DFT results

Crystal & Space group & System & Functional & Remark & Substitution energy [eV] \\
\hline
Ga3AlAsP2Sb & Aem2 & Si dopant on an Al site, 1/4 substitution & r²SCAN+SOC & doubtful: it includes the strain energy of another functional's geometry & 2.06 \\